With TASK, we obtain for interstitial Zn near the interface of amorphous Al2O3 on amorphous InGaZn4O7 (5.5 Å into the amorphous Al2O3 from interface 1, bonded to 4 O at charge +2) (remark: one site in one model; shallow levels aren't counted; includes a wider rearrangement of the stack; the defect moves or rebonds away from this site) a stable charge across the gap of amorphous InGaZn4O7 of 2 e.
Calculations on C_i point defect near the interface of a-HfO<sub>2</sub> on a-InGaZn<sub>4</sub>O<sub>7</sub> (located 0.4 Å inside the amorphous HfO<sub>2</sub> layer from interface 2, coordinated by 3 O at charge +4 and by 2 O + 1 Zn at charge +2) with r2SCAN (remark: one site in one model; shallow levels aren't counted; its depth differs with its charge) yield a stable charge across the gap of amorphous InGaZn4O7 of 4 e.